Simulation summary

formula; space group; case; method; electron effective mass [m_0]
ytterbium oxychloride (YbOCl); R-3m; ε = -3% along [11-20], all other strain components zero; rev-vdW-DF2; 1.22
Mg₂CdZnTe₄; I-42m; -; DFT-PBEsol; 0.12